We ran r2SCAN on a Zn atom (with a share of the trapped electrons; neighbours O at 2.02, 2.04 and 2.08 Å; nearest metal In at 2.63 Å; 2.39 Å from the defect) at interstitial H (charge -1; as a hydroxyl; nearest metals Ga at 2.2 Å, Zn at 2.4 Å, Ga at 2.4 Å, In at 2.9 Å and Ga at 3.0 Å) in InGaZnO₄ in the amorphous phase (remark: such values missed their lab check; a learned potential made the glass; metals trap two of the electrons, and in HSE06 such forms are almost never as stable as charge +1; includes a lasting rearrangement of the glass) and found that its zinc-67 quadrupolar coupling C_Q is 47.0 MHz and its η_Q is 0.11.